amorphous In-Zn oxide (In:Zn = 2:1), Zn atom (bonded to 4 O; 2.73 Å from the defect) at interstitial H (charge -1; as H on metal; nearest metals Zn at 1.6 Å, Zn at 2.2 Å, Zn at 2.7 Å, In at 2.8 Å and Zn at 3.0 Å)
functional: HSE06 on r²SCAN geometries
remark: such values missed their lab check; a learned potential made the glass; usually not the lowest form at this charge; includes a lasting rearrangement of the glass
⁶⁷Zn quadrupolar coupling constant C_Q: 22.1 MHz

amorphous In-Zn oxide (In:Zn = 1:5), Zn atom (bonded to 4 O at 1.92 to 2.11 Å), defect-free, quenched sample 5
functional: r2SCAN meta-GGA
remark: such values missed their lab check; a learned potential made the glass
⁶⁷Zn quadrupolar coupling constant C_Q: -23.5 MHz
η (EFG): 0.54

a-In-Zn-O (cation ratio In:Zn = 1:3), Zn atom (bonded to 4 O; 3.71 Å from the defect) at an O vacancy (charge +2; the missing O was bonded to 1 In and 3 Zn; nearest metals Zn at 2.2 Å, Zn at 2.2 Å, In at 2.6 Å, Zn at 2.6 Å and Zn at 3.5 Å)
functional: LAK on r²SCAN geometries
remark: such values missed their lab check; a learned potential made the glass
⁶⁷Zn quadrupolar coupling constant C_Q: 26.5 MHz

a-Ga-Zn-O (cation ratio Ga:Zn = 1:2), Zn atom (bonded to 5 O; 3.71 Å from the defect) at an O vacancy with one H 3.8 Å away (charge -1; as H on metal; the missing O was bonded to 2 Ga and 1 Zn; the metals nearest to the vacant site are Zn at 1.7 Å, Ga at 1.8 Å, Zn at 2.1 Å, Zn at 2.4 Å and Zn at 2.8 Å)
functional: r2SCAN meta-GGA
remark: such values missed their lab check; a learned potential made the glass; metals trap two of the electrons, and in HSE06 such forms are almost never as stable as charge +1
⁶⁷Zn quadrupolar coupling constant C_Q: -19.7 MHz
η (EFG): 0.53

non-crystalline In–Ga–Zn oxide with [In]:[Ga]:[Zn] = 1:1:4, Zn atom (bonded to 4 O; 3.73 Å from the defect) at an O vacancy with one H 4.2 Å away (charge -1; as H on metal; the missing O was bonded to 4 Zn; the metals nearest to the vacant site are Zn at 1.5 Å, Zn at 1.7 Å, In at 2.1 Å, Zn at 2.7 Å and Zn at 3.3 Å)
functional: r2SCAN meta-GGA
remark: such values missed their lab check; a learned potential made the glass; it may ionize in a larger cell; metals trap two of the electrons, and in HSE06 such forms are almost never as stable as charge +1
⁶⁷Zn quadrupolar coupling constant C_Q: -20.7 MHz
η (EFG): 0.49

a-Ga-Zn-O (cation ratio Ga:Zn = 1:5), Zn atom (bonded to 4 O at 1.94 to 2.07 Å), quenched structure 6, no defects
functional: HSE06 on r²SCAN geometries
remark: such values missed their lab check; a learned potential made the glass; the sign means little, as η is near 1
⁶⁷Zn quadrupolar coupling constant C_Q: -16.6 MHz

non-crystalline In–Ga–Zn oxide with [In]:[Ga]:[Zn] = 4:1:1, Zn atom (bonded to 5 O; 3.38 Å from the defect) at interstitial H (charge +1; as a hydroxyl; nearest metals In at 2.5 Å, Zn at 2.5 Å, In at 2.6 Å, In at 2.8 Å and In at 3.0 Å)
functional: HSE06 on r²SCAN geometries
remark: such values missed their lab check; a learned potential made the glass
⁶⁷Zn quadrupolar coupling constant C_Q: -12.1 MHz

non-crystalline In–Ga–Zn oxide with [In]:[Ga]:[Zn] = 2:1:3, Zn atom (bonded to 4 O at 1.99 to 2.02 Å), quenched structure 7, no defects
functional: HSE06 on r²SCAN geometries
remark: such values missed their lab check; a learned potential made the glass
⁶⁷Zn quadrupolar coupling constant C_Q: 19.0 MHz

a-Ga-Zn-O (cation ratio Ga:Zn = 1:1), Zn atom (bonded to 4 O; 2.35 Å from the defect) at interstitial H (charge +1; as a hydroxyl; nearest metals Ga at 2.3 Å, Ga at 2.3 Å, Zn at 2.4 Å, Ga at 2.7 Å and Zn at 3.0 Å)
functional: LAK on r²SCAN geometries
remark: such values missed their lab check; a learned potential made the glass; includes a lasting rearrangement of the glass; the sign means little, as η is near 1
⁶⁷Zn quadrupolar coupling constant C_Q: 14.3 MHz

amorphous In-Zn oxide (In:Zn = 1:2), Zn atom (bonded to 4 O; 2.43 Å from the defect) at interstitial H (charge -1; as a hydroxyl; nearest metals Zn at 2.3 Å, Zn at 2.4 Å, In at 2.8 Å, Zn at 3.0 Å and In at 3.0 Å)
functional: HSE06 on r²SCAN geometries
remark: such values missed their lab check; a learned potential made the glass; it may ionize in a larger cell; metals trap two of the electrons, and in HSE06 such forms are almost never as stable as charge +1
⁶⁷Zn quadrupolar coupling constant C_Q: 19.2 MHz

amorphous In-Ga-Zn oxide (In:Ga:Zn = 2:1:2), Zn atom (bonded to 4 O at 1.91 to 2.05 Å), defect-free, quenched sample 7
functional: HSE06 on r²SCAN geometries
remark: such values missed their lab check; a learned potential made the glass
⁶⁷Zn quadrupolar coupling constant C_Q: -21.3 MHz

amorphous Ga-Zn oxide (Ga:Zn = 2:1), Zn atom (with a share of the trapped electrons; neighbours O at 1.97, 2.09 and 2.22 Å; nearest metal Zn at 2.39 Å; 3.76 Å from the defect) at interstitial H (charge -1; as a hydroxyl; nearest metals Ga at 2.4 Å, Zn at 2.5 Å, Zn at 3.1 Å, Ga at 3.1 Å and Zn at 3.2 Å)
functional: r2SCAN meta-GGA
remark: such values missed their lab check; a learned potential made the glass; it may ionize in a larger cell; metals trap two of the electrons
⁶⁷Zn quadrupolar coupling constant C_Q: 21.8 MHz
η (EFG): 0.72

amorphous InGaZnO4 (cooled at 270 K/ps), Zn atom (bonded to 4 O; 3.12 Å from the defect) at interstitial H (charge -1; as a hydroxyl; nearest metals In at 2.4 Å, In at 2.6 Å, Zn at 2.6 Å, Zn at 2.8 Å and Ga at 2.9 Å)
functional: HSE06 on r²SCAN geometries
remark: such values missed their lab check; a learned potential made the glass; it may ionize in a larger cell; metals trap two of the electrons, and in HSE06 such forms are almost never as stable as charge +1; includes a lasting rearrangement of the glass
⁶⁷Zn quadrupolar coupling constant C_Q: 23.7 MHz

amorphous In-Ga-Zn oxide (In:Ga:Zn = 3:2:1), Zn atom (bonded to 4 O; 2.96 Å from the defect) at interstitial H (charge -1; as H on metal; nearest metals In at 1.8 Å, Ga at 2.4 Å, Ga at 2.9 Å, In at 2.9 Å and Zn at 3.0 Å)
functional: HSE06 on r²SCAN geometries
remark: such values missed their lab check; a learned potential made the glass; usually not the lowest form at this charge
⁶⁷Zn quadrupolar coupling constant C_Q: 23.4 MHz

non-crystalline In–Ga–Zn oxide with [In]:[Ga]:[Zn] = 1:4:1, Zn atom (bonded to 5 O and 1 H; to 5 O without the defect; 1.80 Å from the defect) at interstitial H (charge -1; as H on metal; nearest metals Ga at 1.6 Å, Zn at 1.8 Å, Ga at 2.8 Å, Ga at 2.9 Å and In at 3.1 Å)
functional: HSE06 on r²SCAN geometries
remark: such values missed their lab check; a learned potential made the glass; usually not the lowest form at this charge; includes a lasting rearrangement of the glass
⁶⁷Zn quadrupolar coupling constant C_Q: 11.2 MHz